DFT results

Within HISS, a Si dangling bond (backed by three Si, a centre of the Pb family) with added O near the interface of SiO$_{2}$/Si(001) (model 3) (0.9 angstroms inside the silicon from interface 1) (remark: one site in one model; the site was built around H, so may be tight; a lower structure may be missing; the passivant also bonds to other atoms; includes a wider rearrangement of the stack; its rebonding leaves an atom further out short of a bond; not checked against measurements) is found to have a detachment energy of oxygen as a free atom, with the charge state staying at 0 of 7.51 eV, a detachment energy of oxygen as a free atom, with the charge state staying at -1 of 7.20 eV, an energy gained on binding a free oxygen atom when the Fermi level lies at silicon mid-gap of 7.51 eV and an E$_{b}$ vs. free O atom (E$_{F}$ = E$_{C}$ of Si, positive if bound) of 7.30 eV.